DFT results

With r2SCAN+rVV10, we obtain for InMgAgTe3 (space group C2221, No. 20) a density of 5.22 g/cc, an energy above the convex hull of competing phases of 8 meV atom⁻¹ and a cohesive energy of the solid of 3.08 eV atom⁻¹. Calculations on Sn4CaLi2 (space group I4/mmm, No. 139) with DFT (r2SCAN) yield a density of 5.12 g/cc, an energy above the convex hull of competing phases of 52 meV atom⁻¹, a cohesive energy of the solid of 2.96 eV atom⁻¹ and a total DOS at the Fermi energy of 0.33 per eV per atom. Calculations on a (1-11) slab of antipovite (Cu5O10P2) with r2SCAN+U+rVV10 yield a surface energy σ of 1.01 J m-2. Calculations on wolframite-type TaScO4 with DD-r2SCANH with spin-orbit coupling yield a calculated electronic band gap of 6.58 eV. With DFT (r2SCAN), we obtain for Ca2HfO4 (space group Pbam) a minimum anti-site pair energy of 1.33 eV. Calculations on the (30-31) surface of ThRu3B2 (space group P6/mmm) with DFT (r2SCAN) yield a work function φ of 3.84 eV. Calculations on Ti15ScO32 (space group P-4m2, No. 115) with r2SCANh yield a formation energy per atom of -3.32 eV atom⁻¹. With DFT (r2SCAN), we obtain for Ta2VIr (space group Fm-3m) a formation energy per atom of -0.43 eV atom⁻¹.